{"formula": "Ba2SeS2", "sg": "Cmc21", "xc": "MS1", "E_mix (ref. Ba₂Se₃ and Ba₂S₃, both Cmc21) [meV/atom]": 2.626}